Calculated properties

Q: What does r2SCAN give for the cobalt iron selenide CoFe4Se4 [I4/m, #87]?
A: The mean atomic volume is 17.0 A^3/atom.

Task: estimate the r2SCAN result for SrZrB2S6 [R-3, #148].
Answer: mean atomic volume 22.7 A^3/atom

Task: estimate the r²SCAN+rVV10 result for Ca10Sb2Te7 [I-4m2].
Answer: mean atomic volume 32.4 A^3/atom

Q: What does r²SCAN+rVV10 give for the mercury thallium indium phosphide HgTlIn2P4 [I-42m, #121]?
A: The mean atomic volume is 25.6 A^3/atom.